DFT results

- bulk solid Ti(NO$_{3}$)$_{4}$, molecular solid, space group: P21/c, formula units per primitive cell: 4: rev-vdW-DF2 (remark: this method missed its lab check on differences between like compounds; probably too high, as the crystal has no thermal expansion or disorder) entropy of sublimation at 298 K and 1 bar 202 J/(mol K)
- solid Y(C5HMe4)3 (C5HMe4 has SMILES Cc1c(C)c(C)[cH-]c1C), molecular solid, space group: R$\bar{3}$, formula units per primitive cell: 2: rev-vdW-DF2 (remark: this method missed its lab check on differences between like compounds; probably too high, as the crystal has no thermal expansion or disorder) entropy of sublimation at 298 K and 1 bar 237 J/(mol K)
- the sublimation Al2(C6H12NO)2(Me)4(s) → Al2(C6H12NO)2(Me)4(g) (C6H12NO has SMILES CC([O-])=NC(C)(C)C), molecular crystal, space group C2: rev-vdW-DF2 (remark: this method missed its lab check on differences between like compounds; probably too high, as the crystal has no thermal expansion or disorder) entropy of sublimation at 298 K and 1 bar 270 J/(mol K)
- the sublimation Ga2(C5H10N)2H4(s) → Ga2(C5H10N)2H4(g) (C5H10N has SMILES C1CC[N-]CC1), molecular crystal, space group P21/c, 2 formula units per primitive cell: rev-vdW-DF2 (remark: this method missed its lab check on differences between like compounds; probably too high, as the crystal has no thermal expansion or disorder) entropy of sublimation at 298 K and 1 bar 208 J/(mol K)
- bulk solid GeBr$_{4}$, molecular solid, space group: P21/c, formula units per primitive cell: 4: rev-vdW-DF2 (remark: this method missed its lab check on differences between like compounds; probably too high, as the crystal has no thermal expansion or disorder) entropy of sublimation at 298 K and 1 bar 157 J/(mol K)
- sublimation 1/2 Ga2(C7H13N2)2(Me)4(s) → GaC9H19N2(g) (C7H13N2 has SMILES CC(C)[N-]C1=NCCC1), hypothetical molecular crystal isostructural with its aluminum counterpart, space group P21/c, 2 formula units per primitive cell: rev-vdW-DF2 (remark: this method missed its lab check on differences between like compounds; probably too high, as the crystal has no thermal expansion or disorder) entropy of sublimation at 298 K and 1 bar 264 J/(mol K)
- sublimation 1/2 Zr2(NMe2)8(s) → ZrC8H24N4(g), hypothetical molecular crystal isostructural with its hafnium counterpart, space group C2/c, 2 formula units per primitive cell: rev-vdW-DF2 (remark: this method missed its lab check on differences between like compounds; probably too high, as the crystal has no thermal expansion or disorder; a very soft mode may overstate the entropy and pressure) entropy of sublimation at 298 K and 1 bar 292 J/(mol K)
- solid W(C2HF2N)(CO)5 (C2HF2N has SMILES [C-]#[N+]C(F)F), hypothetical molecular crystal isostructural with its chromium counterpart, space group P$\bar{1}$, 2 formula units per primitive cell: rev-vdW-DF2 (remark: this method missed its lab check on differences between like compounds; probably too high, as the crystal has no thermal expansion or disorder; a very soft mode may overstate the entropy and pressure) entropy of sublimation at 298 K and 1 bar 268 J/(mol K)